Crystal  Case  Functional  Remark  ¹⁷O quadrupolar coupling constant C_Q [MHz]
amorphous InGaZnO4  O atom (bonded to 1 In, 1 Ga and 1 Zn; to 1 In, 1 Ga and 2 Zn without the defect; 3.54 Å from the defect) at interstitial H (charge -1; as a hydroxyl; nearest metals Zn at 2.4 Å, Ga at 2.4 Å, Zn at 2.5 Å, In at 2.7 Å and In at 2.8 Å)  LAK on r²SCAN geometries  such values missed their lab check; a learned potential made the glass; metals trap two of the electrons, and in HSE06 such forms are almost never as stable as charge +1  4.35